DFT results

We ran HSE06-D3(BJ)//r²SCAN+rVV10 on bis(ethylbenzene)molybdenum adsorbed on a full inhibitor layer of (dimethylamino)trimethylsilane (bound by SiMe3(NMe2) + H* → SiC3H9* + C2H7N; 2.8 per nm²) on a-SiO$_{2}$ slab with 4.1 surface OH per nm² (cell footprint 1.45 nm²) (remark: not checked against measurements; one patch of a glass that a learned potential made; the slab has a lower form) and found that its adsorption energy for molecular (undissociated) adsorption, negative if favorable is -0.76 eV.